Calculated properties

compound, symmetry, case, theory, result
Pt₈Sn, "I4/mmm, no. 139", -, r2SCAN meta-GGA, lattice constant a 8.421 Å; lattice constant c 3.996 Å; density 19.68 g/cm³; mean distance to the nearest neighbour 2.804 Å; shortest distance from Sn to its first shell of neighbours 2.808 Å; longest distance from Sn to its first shell of neighbours 2.814 Å
Ca4HfPtO8, P2/m, -3% biaxial strain in the (010) plane, r2SCAN meta-GGA, longest distance from Hf to its first shell of neighbours 2.120 Å; strain normal to the (010) plane 1.676 %